Calculated properties

GaN, In substitutional on Ga paired with a N interstitial, M_tot = 2 μ_B at q = +1, M_tot = 1 μ_B at q = 0, metastable state at q = 0 by HISS (remark: the pair isn't bound at some charges; this method missed its lab check) → (+1/0) donor level above the valence band 2.42 eV, (+1/0) donor level below the conduction band 1.63 eV
interstitial Ti in amorphous HfO2, ground-state site in each structural model, averaged over models by HSE06 on r2SCAN geometries (remark: not checked against measurements; a learned potential made the glass; an electronic state is unsure) → (+3/+2) triple donor level above the valence band 3.89 eV
monoclinic ZrO2 (space group P21/c), Nb on Zr's site next to Sc on Zr's site, in its lowest form at each charge by r²SCAN (remark: not checked against measurements) → (0/-1) acceptor level above the valence band 3.43 eV, pressure coefficient of ε(0/-1) − EV 21 meV/GPa, ∂(E_CBM − ε(0/-1))/∂P -21 meV/GPa
sphalerite (ZnS), Rh substitutional on Zn by r2SCAN with HSE06 band edges (remark: less sure for a partly filled d or f shell; a charge may not be stable; the host's gap may be too narrow) → (+2/+1) double donor level above the valence band 0.21 eV, (+2/+1) double donor level below the conduction band 3.16 eV
m-HfO2, Sr substitutional on Hf paired with interstitial Li, μ_tot(q = +1) = 0 μB, μ_tot(q = 0) = 1 μB by DD-r2SCAN (remark: one charge is never the lowest (negative U)) → (+1/0) donor level above the valence band 1.57 eV, (+1/0) donor level below the conduction band 5.01 eV
La-atom interstitial in amorphous SiCN:H film material with hydrogen concentration of 39 at.%, ground-state site in each structural model, averaged over models by r2SCAN+rVV10 on r2SCAN geometries (remark: not checked against measurements; the glass is a bond-switching model) → (+3/+1) transition level above the valence band 0.39 eV
ScAl7N8 (space group Cm), Re on Al's site, an ordered alloy, on the 2a site with 4 N neighbours at a mean 1.91 Å by DD-RSH-CAM (remark: spin-orbit coupling matters here, and is left out; less sure for a partly filled d or f shell) → (0/-1) acceptor level above the valence band 4.57 eV, (0/-1) acceptor level below the conduction band 1.44 eV, (-1/-2) double acceptor level above the valence band 5.02 eV, (-1/-2) double acceptor level below the conduction band 0.98 eV
beta-Ga2O3 (space group C2/m), N on O's site next to Sn on Ga's site, in its lowest form at each charge by DD-r2SCAN (remark: its two charges lie on unlike sites or axes; not checked against measurements) → (+1/0) donor level above the valence band 2.57 eV, pressure coefficient of ε(+1/0) − EV 4 meV/GPa, ∂(E_CBM − ε(+1/0))/∂P 41 meV/GPa
1T-HfS2 (space group P-3m1), Br on S's site by HSE06 (remark: a less sure level; may be too deep; this method missed its lab check) → (+1/0) donor level above the valence band 1.72 eV, (+1/0) donor level below the conduction band 0.14 eV
interstitial Ti in amorphous HfAl2O5, ground-state site in each structural model, averaged over models by r2SCAN+rVV10 on r2SCAN geometries (remark: not checked against measurements; a learned potential made the glass) → (+4/+3) transition level above the valence band 2.66 eV
ZrSiO4 (space group I4_1/amd), Re substitutional on Zr by HSE06 (remark: spin-orbit coupling matters here, and is left out; less sure for a partly filled d or f shell; the host's gap may be too narrow) → (0/-1) acceptor level above the valence band 4.89 eV, (0/-1) acceptor level below the conduction band 1.57 eV, (-1/-2) double acceptor level above the valence band 5.82 eV, (-1/-2) double acceptor level below the conduction band 0.64 eV
arsenic atom replacing tin in a free-standing 1T-SnSe2 monolayer by HSE06 (remark: such values missed their lab check) → (+1/0) donor level above the valence band 0.49 eV, (+1/0) donor level below the conduction band 1.04 eV, (+1/0) transition level referenced to vacuum -6.09 eV, (0/-1) acceptor level above the valence band 0.89 eV, (0/-1) acceptor level below the conduction band 0.63 eV, (0/-1) transition level referenced to vacuum -5.69 eV
C (space group Fd-3m), substitutional Mg paired with substitutional S, ground-state structure at each charge state q by r²SCAN → (+1/0) donor level above the valence band 0.70 eV, pressure coefficient of ε(+1/0) − EV 4 meV/GPa, ∂(E_CBM − ε(+1/0))/∂P 1 meV/GPa
rock-salt PbSe, Ru substitutional on Pb by DD-RSH-CAM (remark: spin-orbit coupling matters here, and is left out; less sure for a partly filled d or f shell; this method missed its lab check) → (+1/0) donor level above the valence band 0.27 eV, (+1/0) donor level below the conduction band 0.26 eV
BiSbTe3 (space group P2/m), Pd substitutional on Bi, atomically ordered alloy by HSE06 (remark: an unsure finite-size correction; spin-orbit coupling matters here, and is left out; less sure for a partly filled d or f shell; a less sure level; this method missed its lab check) → (0/-1) acceptor level above the valence band 0.12 eV, (0/-1) acceptor level below the conduction band 0.52 eV
AlN, Be substitutional on Al paired with a S substitutional on N, ground-state structure at each charge state q by DD-r2SCAN (remark: not checked against measurements) → (+1/0) donor level above the valence band 0.83 eV, pressure coefficient of ε(+1/0) − EV -19 meV/GPa, ∂(E_CBM − ε(+1/0))/∂P 62 meV/GPa
interstitial Zr inside the layer in free-standing monolayer ZrNCl (β) by rev-vdW-DF2 (remark: such values missed their lab check) → (+2/+1) double donor level above the valence band 0.94 eV, (+2/+1) double donor level below the conduction band 0.97 eV, (+2/+1) transition level referenced to vacuum -5.94 eV
ordered Mg0.25Zn0.75Se (space group P-43m), As substitutional on Se, atomically ordered alloy by DD-RSH-CAM (remark: this method missed its lab check) → (+1/0) donor level above the valence band 0.73 eV, (+1/0) donor level below the conduction band 2.64 eV, (0/-1) acceptor level above the valence band 1.31 eV, (0/-1) acceptor level below the conduction band 2.06 eV
ZnTe, Sn substitutional on Zn, μ_tot(q = +2) = 0 μB, μ_tot(q = +1) = 1 μB by DD-r2SCAN → (+2/+1) double donor level above the valence band 0.77 eV, (+2/+1) double donor level below the conduction band 1.72 eV
α-quartz SiO2 (space group P3221), B on Si's site next to N on O's site, in its lowest form at each charge by HSE06 (remark: the spin is unsure; its two charges lie on unlike sites or axes; not checked against measurements) → (+1/0) donor level above the valence band 2.33 eV, pressure coefficient of ε(+1/0) − EV 146 meV/GPa, ∂(E_CBM − ε(+1/0))/∂P -41 meV/GPa
HfSiO4 (space group I41/amd), Au on Hf's site by G0W0@r2SCAN + r2SCAN relaxation energies (remark: spin-orbit coupling matters here, and is left out; less sure for a partly filled d or f shell; the host's gap may be too narrow; not converged with the cell's size; not checked against measurements) → (+1/0) donor level above the valence band 0.95 eV, (-1/-2) double acceptor level above the valence band 2.98 eV, (-2/-3) triple acceptor level above the valence band 5.38 eV
anatase TiO2 (space group I4_1/amd), Ni substitutional on Ti, μ_tot(q = +2) = 2 μB, μ_tot(q = +1) = 1 μB by r²SCAN (remark: the same atoms are lower as another defect; one charge would lose its carrier to a band; the host itself traps this carrier about as well; this method missed its lab check) → (+2/+1) double donor level above the valence band -0.02 eV, (+2/+1) double donor level below the conduction band 2.55 eV
alpha-MoTe2, interstitial K by r2SCAN+rVV10 with HSE06 band edges + a hydrogenic model with r2SCAN's band mass (remark: a lower state may be missing) → (+1/0) donor level above the valence band 1.16 eV, (+1/0) donor level below the conduction band 0.03 eV
paired Nb_W and C_S substitutionals at adjacent sites in free-standing monolayer 2H-WS2 by r2SCAN+rVV10 (remark: such values missed their lab check) → (-1/-2) double acceptor level above the valence band 2.30 eV, (-1/-2) double acceptor level below the conduction band -0.33 eV, (-1/-2) transition level referenced to vacuum -3.65 eV
MgO, Cr substitutional on Mg, μ_tot(q = +2) = 2 μB, μ_tot(q = +1) = 3 μB by HISS (remark: this method missed its lab check) → (+2/+1) double donor level above the valence band 0.76 eV, (+2/+1) double donor level below the conduction band 7.05 eV
4H-SiC, Mg substitutional on Si paired with Si on the C site, C(k) and Si(k) sites, spin moment 1 μB in the +1 charge state and 0 μB in the 0 charge state, with the +1 state in a metastable geometry by HSE06 (remark: one charge is never the lowest (negative U)) → (+1/0) donor level above the valence band 0.46 eV, (+1/0) donor level below the conduction band 2.68 eV
ordered Hf0.5Zr0.5O2 (space group Cmmm), Re substitutional on Hf by HSE06 (remark: spin-orbit coupling matters here, and is left out; less sure for a partly filled d or f shell; the host's gap may be too narrow) → (0/-1) acceptor level above the valence band 4.47 eV, (0/-1) acceptor level below the conduction band 0.89 eV, (-1/-2) double acceptor level above the valence band 5.02 eV, (-1/-2) double acceptor level below the conduction band 0.34 eV
ZnO, Ru substitutional on Zn by r2SCAN with HSE06 band edges (remark: less sure for a partly filled d or f shell; an unsure finite-size correction; the host's gap may be too narrow) → (+3/+2) triple donor level above the valence band 0.49 eV, (+3/+2) triple donor level below the conduction band 2.05 eV
Si2CN4 (space group Aea2), interstitial Ru by DD-RSH-CAM (remark: a lower state may be missing; less sure for a partly filled d or f shell; the carriers may be the host's own; a charge may not be stable; this method missed its lab check) → (+3/+2) triple donor level above the valence band 0.76 eV, (+3/+2) triple donor level below the conduction band 6.69 eV, (-2/-4) transition level above the valence band 6.24 eV, (-2/-4) transition level below the conduction band 1.21 eV
luzonite Ga3AlAs4 (space group P-43m), Ti on Al's site, an ordered alloy by G0W0@r2SCAN + r2SCAN relaxation energies (remark: less sure for a partly filled d or f shell; not converged with the cell's size; not checked against measurements) → (+1/0) donor level above the valence band 0.93 eV
rhombohedral LaAlO3 (space group R-3c), F on O's site next to a vacancy of La, in its lowest form at each charge by HSEsol (remark: not checked against measurements) → (-1/-2) double acceptor level above the valence band 0.57 eV
ordered ZnSe0.25S0.75 (space group P-43m), interstitial Li, atomically ordered alloy by HSE06 + a hydrogenic model with r2SCAN's band mass (remark: a lower state may be missing; the host's gap may be too narrow; this method missed its lab check) → (+1/0) donor level above the valence band 3.00 eV, (+1/0) donor level below the conduction band 0.03 eV